{"formula": "PbTi4C3Ge2", "sg": "No. 160", "case": "external pressure of 6 GPa", "xc": "r2SCAN+rVV10", "volume per atom [Å^3/atom]": 16.2}
{"formula": "barium hafnium zirconium oxide (Ba3Hf2ZrO9)", "sg": "No. 164", "xc": "GGA-PBEsol", "electron band mass [m₀]": 0.47}
{"formula": "LiIr", "sg": "P-6m2", "xc": "GGA-PBEsol", "average Fermi velocity [10⁵ m/s]": 4.380, "polarization-averaged intraband plasma energy [eV]": 7.106, "bare in-plane plasma frequency ω_p,ab [eV]": 8.695, "Drude plasma energy ħω_p along the c axis [eV]": 0.515, "ρ × λ (directional average) [10⁻¹⁶ Ω m²]": 7.928, "product of resistivity and electron mean free path in the ab plane [10⁻¹⁶ Ω m²]": 5.301}
{"formula": "MgB2HfO6", "sg": "R-3", "xc": "GGA-PBEsol", "orientationally averaged effective hole mass (harmonic average) [m₀]": 2.086, "modulus of rigidity (Hill average) [GPa]": 82.03, "E_VRH [GPa]": 207.7, "elastic modulus C11 [GPa]": 321.5, "elastic modulus C12 [GPa]": 100.4}
{"formula": "In2GaAl2Sb5", "sg": "Imm2", "xc": "WC", "calculated band gap E_g [eV]": 0.30}
{"formula": "hafnium zirconium oxide (Hf3ZrO8)", "sg": "No. 1", "case": "+1.5% shear deformation between [010] and [001]", "xc": "r²SCAN", "calculated smallest valence-to-conduction band gap at the same k-point [eV]": 4.483}
{"formula": "tin silicide (SnSi7)", "sg": "No. 215", "case": "-0.5% biaxial strain parallel to (001)", "xc": "GGA-PBE", "strain energy E_s [meV per atom]": 0.531, "average in-plane stress (σ_xx + σ_yy)/2 (tensile > 0) [GPa]": -0.738}
{"formula": "manganese ruthenium platinum antimonide (Mn2RuPtSb2)", "sg": "No. 31", "xc": "MACE-MPA-0 (machine-learned potential)", "volume per atom [Å^3/atom]": 17.9}
{"formula": "O3-NiO2", "xc": "PBE+D3(BJ)", "calculated band gap E_g [eV]": 0.96}
{"formula": "lead aluminum zirconium oxide (PbAl2ZrO6)", "sg": "No. 123", "xc": "GGA-PBEsol", "electron band mass [m₀]": 0.68}
{"formula": "scandium lead boride (ScPb3B3)", "sg": "No. 160", "xc": "GGA-PBEsol", "density of states within about 0.2 eV of the Fermi energy [states/eV per atom]": 0.617}
{"formula": "BaCdPb2 intermetallic", "sg": "No. 38", "xc": "GGA-PBEsol", "density of states within about 0.2 eV of the Fermi energy [states/eV per atom]": 0.418, "average Fermi velocity [10⁵ m/s]": 5.770}
{"formula": "zirconium titanium cobalt antimonide (ZrTiCo2Sb2)", "sg": "No. 115", "xc": "BLYP", "remark": "doubtful", "static dielectric constant κ": 33.2}
{"formula": "Ti7Cu3Al4 intermetallic", "sg": "No. 99", "case": "-3% biaxial strain parallel to (001)", "xc": "MACE-MPA-0 (machine-learned potential)", "strain energy E_s [meV per atom]": 11.34, "average in-plane stress (σ_xx + σ_yy)/2 (tensile > 0) [GPa]": -4.109}
{"formula": "Ga2SiO5", "sg": "No. 58", "case": "+1% biaxial strain parallel to (010)", "xc": "GGA-PBE", "remark": "doubtful", "orientationally averaged effective hole mass (harmonic average) [m₀]": 4.229}
{"formula": "Mg2PrCu9 intermetallic", "sg": "No. 194", "xc": "LDA", "volume per atom [Å^3/atom]": 13.7}